Au2InSb (#187) was studied in DFT-r2SCAN, where its density equals 11.43 g cm⁻³, its E_compound − E_competing phases equals -4 meV per atom, its atomisation energy per atom equals 3.11 eV atom⁻¹ and its DOS(E_F) equals 0.32 per eV per atom.

Within DFT-r2SCAN, Ge2Po3 (#166) is found to have a density of 8.59 g cm⁻³, an E_compound − E_competing phases of 141 meV per atom, an atomisation energy per atom of 2.73 eV atom⁻¹ and a DOS(E_F) of 0.60 per eV per atom.

CsLiBe2I3Br3 (P1) was studied in r2SCAN+rVV10, where its density equals 4.07 g cm⁻³ and its atomisation energy per atom equals 3.15 eV atom⁻¹.

When PdHg (potarite, P4/mmm) is measured, the density is 14.88 g/cm³. Within DFT-r2SCAN, PdHg (#194) is found to have a density of 13.91 g cm⁻³, an atomisation energy per atom of 2.42 eV atom⁻¹ and a DOS(E_F) of 0.326 per eV per atom.

ScZrPd6 (#194) was studied in DFT-r2SCAN, where its density equals 10.14 g cm⁻³, its E_compound − E_competing phases equals 21 meV per atom, its atomisation energy per atom equals 5.15 eV atom⁻¹ and its DOS(E_F) equals 0.20 per eV per atom.

La6RhO12 (R-3) was studied in DFT-r2SCAN, where its density equals 6.18 g cm⁻³, its E_compound − E_competing phases equals 45 meV per atom and its atomisation energy per atom equals 6.39 eV atom⁻¹.

Within r2SCAN+U, CuNiO2 (Cmmm) is found to have a density of 6.85 g cm⁻³ and an E_compound − E_competing phases of 106 meV per atom.

Measurements on TlDySe2 (R-3m) find a density of 7.44 g/cm³ (α-NaFeO2 type, X-ray). Within r2SCAN+rVV10, TlDySe2 (#166) is found to have a density of 7.65 g cm⁻³ and an E_compound − E_competing phases of -58 meV per atom.